Simulation summary

Crystal; Symmetry; System; Functional; Remark; Result; lab value
ScSe₂; No. 12; Va_Se defect, site 4i at 0.46 0 0.79, in the growth that favours it most; r²SCAN with HSE06 band edges; -; formation energy ΔE_f with the Fermi level at the center of the bandgap 0.66 eV; -
ScAsS3; Pnma; interstitial S; r²SCAN+rVV10 with HSE06 band edges; further charges may be stable; "E_ZPL (hole capture, initial charge +1) 0.83 eV; relaxation energy E_rel (hole capture, initial charge +1) 0.70 eV; average phonon energy for hole capture in charge state +1 11 meV; lower bound on the HR factor for hole capture at charge +1 61.7; classical barrier height E_b for nonradiative h⁺ capture at q = +1 0.01 eV"; -
BaAgTeF; No. 129; Va_Te defect; r²SCAN+rVV10 with HSE06 band edges; -; "transition level ε(2−/−) measured from the VBM 2.21 eV; transition level ε(2−/−) measured down from the CBM 0.31 eV"; -
pyroxene NaMnGe₂O₆; -; (110) slab, O termination above MnO, from the bulk band edges; r²SCAN+U; -; IP 6.13 eV; -
CaLaCu; I4mm; -; r²SCAN+rVV10; -; "layer strain upon isolation from the bulk -1.0 %; interlayer spacing in the crystal 6.71 Å; minimum interatomic separation between neighbouring layers 4.11 Å"; -
Ba₂Hf₃O₈; No. 12; Hf_Ba defect; hybrid DFT (HSE06); -; "transition level ε(+/2+) measured from the VBM 4.85 eV; transition level ε(+/2+) measured down from the CBM 0.86 eV; transition level ε(0/+) measured from the VBM 4.90 eV; transition level ε(0/+) measured down from the CBM 0.81 eV"; -
beta-molybdic anhydride; No. 14; (010) slab, O termination above half a plane of O and Mo, from the bulk band edges; hybrid DFT (HSE06); -; electron affinity χ 6.19 eV; MoO3 (Pnma): electron affinity 6.4 eV
ordered Sc₀.₁₂₅Al₀.₈₇₅N; No. 8; Al_N defect, site 4b at 0.03 0.26 0.18, in the growth that favours it most; r²SCAN with HSE06 band edges; further charges may be stable; ΔE_f(q = -2) with the Fermi energy at the VBM 17.74 eV; -
Na₂LiGaAs₂; No. 64; (130) slab, Na termination above As, Na, LiGa, As, Na and As; DFT (r2SCAN); -; "energy separation of unfilled surface states below the conduction-band bottom 0.17 eV; mean tensile surface stress (τ_11 + τ_22)/2 0.2 N/m"; -
Ruddlesden-Popper K₃Zn₂F₇; -; Li_Zn defect; r²SCAN with HSE06 band edges; further charges may be stable; "E_ZPL (electron capture, initial charge 0) 4.99 eV; Franck–Condon relaxation energy on electron trapping by the 0 charge state 1.56 eV; mean phonon energy E_ph for capture of an electron by the 0 charge state 62 meV; lower bound on the electron–phonon coupling strength (Huang–Rhys S) for electron capture at defect charge 0 25.2; classical electron capture barrier for charge state 0 1.88 eV; peak emission energy E_em for electron capture at charge 0 (if radiative) 3.42 eV"; -
trirutile nickel(II) antimonate; -; Va_O (q = 0) defect, site 4f at 0.31 0.31 0, O-rich; r²SCAN+U; -; change in net magnetic moment 0.0 μ_B; -
Sr₂ZnO₃; No. 62; -; DFT (r2SCAN); -; E_f -2.53 eV atom⁻¹; -
ordered Cd₀.₈Zn₀.₂Te; No. 160; (112̄0) slab, Cd₄ZnTe₅ termination above Cd₄ZnTe₅; r²SCAN+rVV10; -; outward relaxation of surface Zn atoms relative to the slab center -0.84 Å; -
Sb2Se3; C2/m; Se on Sb's site, site 4i at 0.11 0 0.45, in the growth that favours it most; r²SCAN+rVV10 with HSE06 band edges; further charges may be stable; formation energy ΔE_f with the Fermi level at the center of the bandgap 0.84 eV; -
LaAu3Ge; Cm; (001) surface, ending in half a plane of Au over La and, on the other side, ending in half a plane of Au over 2 Au; DFT (r2SCAN); -; "mean surface energy γ 1.04 J/m2; mean tensile surface stress averaged over in-plane directions -0.2 N/m"; -
HgCd₂S₃; No. 36; (100) slab, CdS termination above CdS and, on the other side, HgS termination above CdS; r²SCAN+rVV10; -; "mean surface energy γ 0.43 J/m2; mean tensile surface stress averaged over in-plane directions 0.2 N/m"; -
NiPdF₆; No. 148; (011̄2) slab, half a plane of F termination above 2 F and NiPd; r²SCAN+U; -; "position of filled surface states above the valence band edge 0.15 eV; energy separation of unfilled surface states below the conduction-band bottom 0.11 eV; mean tensile surface stress (τ_11 + τ_22)/2 0.6 N/m"; -
Sc₀.₅V₀.₅Ni₂Sn; No. 225; substitutionally disordered alloy; DFT (r2SCAN); -; "enthalpy of mixing -18.4 meV per atom; enthalpic interaction parameter -0.295 eV per shared site; net spin moment m_s 0.00 Bohr magnetons per atom; volumetric mass density 8.25 g/cm³; volume expansion relative to Vegard's rule 0.1 %"; -
alpha-KGdW; -; (111̄) slab, O termination above K, from the bulk band edges; DFT (r2SCAN); -; electron affinity χ 3.76 eV; -
gallium mononitride (GaN); -; Beᵢ-As_N associate; hybrid DFT (HSE06); the host may rearrange around As_N–Be_i(0); "transition level ε(0/2+) measured from the VBM 3.03 eV; transition level ε(0/2+) measured down from the CBM 0.17 eV"; -
InAl2Sb3; Cc; Sb on In's site; r²SCAN+rVV10 with HSE06 band edges; further charges may be stable; "transition level ε(+/2+) measured from the VBM 0.36 eV; transition level ε(+/2+) measured down from the CBM 1.25 eV; transition level ε(0/+) measured from the VBM 0.75 eV; transition level ε(0/+) measured down from the CBM 0.87 eV"; -
Sr₂TaN₃; No. 15; Va_Ta defect, in the growth that favours it most; r²SCAN with HSE06 band edges; -; "ΔE_f(q = -4) with the Fermi energy at the VBM 14.63 eV; ΔE_f(q = -5) with the Fermi energy at the VBM 17.46 eV"; -
iron trigallide (FeGa₃); No. 136; (111) slab, half a plane of Ga termination above Ga, from the bulk band edges; DFT (r2SCAN); -; IP 4.68 eV; -
AlAsO4; P3121; N on O's site, site 6c at 0.12 0.71 0.79; r²SCAN with HSE06 band edges; -; "transition level ε(0/+) measured from the VBM 1.45 eV; transition level ε(0/+) measured down from the CBM 4.83 eV; transition level ε(−/0) measured from the VBM 3.67 eV; transition level ε(−/0) measured down from the CBM 2.61 eV"; -
zinc-blende GaAs; F-43m; O on As's site next to O on As's site; hybrid DFT (HSE06); shallow levels aren't counted; q_max (most positive stable charge) 2 e; -
La₃InTe₆; No. 36; (111) slab, La termination above Te, from the bulk band edges; hybrid DFT (HSE06); -; IP 5.31 eV; -
alpha-quartz SiO2; P3221; C on Si's site next to Zr on Si's site; hybrid DFT (HSE06); -; "transition level ε(0/+) measured from the VBM 1.16 eV; transition level ε(0/+) measured down from the CBM 6.63 eV; transition level ε(−/0) measured from the VBM 6.44 eV; transition level ε(−/0) measured down from the CBM 1.34 eV"; -
zirconium(IV) silicate (ZrSiO₄); No. 141; Crᵢ migration, zircon-type, q = +3, unpaired electrons: 3; DFT (r2SCAN); -; "migration energy barrier along the [0 0 1] direction 1.35 eV; 3D migration energy E_m (upper bound) 2.74 eV"; -
Mg₂VO₄; No. 141; (001) slab, half a plane of Mg₂O₄ termination above V and Mg₂O₄; r²SCAN+U; -; "position of filled surface states above the valence band edge 0.13 eV; energy separation of unfilled surface states below the conduction-band bottom 0.24 eV; mean tensile surface stress (τ_11 + τ_22)/2 -1.7 N/m"; -
SrLaInO₄; No. 29; In_La defect; r²SCAN with HSE06 band edges; -; emission FWHM at 300 K for hole capture in charge state -2 0.65 eV; -
theta-Al2O3; C2/m; interstitial H next to interstitial H; hybrid DFT (HSE06); -; "metastable transition level ε(+/2+) measured from the VBM 5.01 eV; metastable transition level ε(+/2+) measured down from the CBM 1.56 eV; metastable transition level ε(0/+) measured from the VBM 1.90 eV; metastable transition level ε(0/+) measured down from the CBM 4.67 eV; metastable transition level ε(−/0) measured from the VBM 6.54 eV; metastable transition level ε(−/0) measured down from the CBM 0.03 eV"; -
defect zinc-blende Si₃P₄; -; Va_P defect; r²SCAN with HSE06 band edges; -; "E_ZPL (electron capture, initial charge +1) 0.60 eV; Franck–Condon relaxation energy on electron trapping by the +1 charge state 0.22 eV; mean phonon energy E_ph for capture of an electron by the +1 charge state 27 meV; lower bound on the electron–phonon coupling strength (Huang–Rhys S) for electron capture at defect charge +1 8.1; classical electron capture barrier for charge state +1 0.17 eV; peak emission energy E_em for electron capture at charge +1 (if radiative) 0.39 eV"; -